compound; symmetry; functional; remark; highest-frequency Γ mode without LO–TO splitting [cm⁻¹]
Mg5ZnTe6; P-31m; PBEsol+D3(BJ); without LO-TO splitting; 315